Compound & Space group & Case & Functional & Remark & Calculated minimum direct energy gap [eV] \\
\hline
KLi2AuO2 & I4mm & - & GW (G₀W₀@PBEsol) & - & 4.983 \\
GeSi5N8 & Pm & +2% strain along the [010] axis, no transverse cell relaxation & HSE06@PBE & - & 5.405 \\
Ge2SiN4 & I-42d & +2% isotropic strain within the (001) plane & HSE06@PBE & - & 3.864 \\
Ca2PbSnO6 & P4/mmm & - & GGA-PBEsol & doubtful: the gap is so narrow that the bands may be crossed or inverted & 0.200 \\